Calculations on KCu2Sb (C2/m, monoclinic) with vdW-DF3-opt2 yield a theoretical density of 4.51 g/cm^3 and a DOS(E_F) of 0.352 per eV per atom.
Calculations on Bi2SiO4 (Ccce, orthorhombic) with r2SCAN+rVV10 yield an E_f of -1.81 eV atom⁻¹.
With r2SCAN, we obtain for Cd31CmPTe23S8 (Cm, monoclinic) an E_f of -0.63 eV atom⁻¹.
With r2SCAN, we obtain for Ca2CdAs2 (Cmc21, orthorhombic) a shear elastic modulus of 30 GPa and an elastic modulus (E) of 74 GPa.
With r2SCAN, we obtain for GaHf2TaO8 (Imm2, orthorhombic) an E_f of -3.19 eV atom⁻¹.
With r2SCAN, we obtain for Ir3Al3Ge4 (Im-3m, cubic) a shear elastic modulus of 51 GPa and an elastic modulus (E) of 139 GPa.
Calculations on TlO(NO3) (Aem2, orthorhombic) with rev-vdW-DF2 yield a theoretical density of 5.39 g/cm^3 and an energy relative to competing phases of 98 meV atom⁻¹.
Calculations on the Cu3AsTe4 (11-20) surface (P63mc, hexagonal) (slab: large) with the study of adsorption in BEEF-vdW (on RPBE's structures) yield a BEEF-vdW ensemble uncertainty in the H adsorption energy of 0.28 eV, a standard deviation σ_BEEF of the binding energy of adsorbed CO of 0.12 eV and a standard deviation of E_ads(H) − E_ads(CO) over the BEEF-vdW ensemble of 0.21 eV.